PbCdSSe (space group R3m, #160)
functional: DFT-LDA
remark: without LO-TO splitting
highest zone-center phonon frequency: 205 cm-1

YLuB4C4 (space group P4/m, #83)
functional: PET-MAD-S 1.6 (machine-learned potential)
formation energy: -0.56 eV/atom

YInN2 (space group P4/mmm, #123), In-site Mg, 1 in 8
functional: GGA-PBE
lattice constant a: 3.403 Å
lattice constant c: 4.813 Å
mean distance from the doped site to its 6 nearest neighbours: 2.405 Å
change in volume per atom: -0.746 %

ordered CdS0.5Se0.5 (space group R-3m, #166), S-site Cl, 1 in 7
functional: PBE+D3
substitution energy: -0.92 eV

HfSiO4 (space group Pmn21, #31), (1 0 0) face, 8.9 Å film
functional: revPBE
remark: doubtful: it includes the strain energy of another functional's geometry
surface energy: 0.70 J/m2

SbGaSe2Te (space group C2/m, #12)
functional: vdW-DF-C09
volume: 26.2 Å³/atom

Lu2Si2O7 (space group C2/m, #12), (1 1 0) face, 15.9 Å film
functional: GGA-PBE
ionization energy: 6.60 eV

CaMgF4 (space group I41md, #109), Ca-site Al, 1 in 4
functional: r²SCAN
substitution energy: 4.60 eV

Ba2BiSbO4Cl2 (space group Amm2, #38)
functional: r²SCAN
computed band gap: 3.46 eV

ordered Mg0.5Zn0.5Se (space group P3m1, #156), (11-20) face, 4.1 Å film
functional: GGA-PBEsol
electron affinity: 3.34 eV

ordered In0.5Al0.5P0.5As0.5 (space group R3m, #160), (11-20) face, 8.2 Å film
functional: revPBE
remark: doubtful: it includes the strain energy of another functional's geometry
surface energy: 0.44 J/m2

ordered Hf0.5Ti0.5Sb0.5P0.5 (space group P63mc, #186)
functional: GGA-PBE
computed band gap: 0.00 eV